Calculated properties

compound, space group, system, theory, remark, ω_max(Γ) [1/cm]
YInGa2N4, P3m1, -, PET-OMat-S (machine-learned potential), without LO-TO splitting, 629
Sn2InPtBa, #44, (001) in-plane biaxial strain of +1.6%, r²SCAN, without LO-TO splitting, 166